When Bi on In's site in bixbyite In2O3 [Ia-3] (charge +1, spin 1/2, on the In site with 6 O at a mean 2.19 Å, about C2 symmetry, nucleus: Bi with 6 O at 2.17 to 2.25 Å, part of the defect and with the most spin) is calculated with HSE06 hybrid DFT (remark: the isotropic part lacks core polarization), the principal ²⁰⁹Bi hyperfine value (smallest in size) is 26333 MHz, the principal ²⁰⁹Bi hyperfine value (middle in size) is 26337 MHz and the principal ²⁰⁹Bi hyperfine value (largest in size) is 26366 MHz.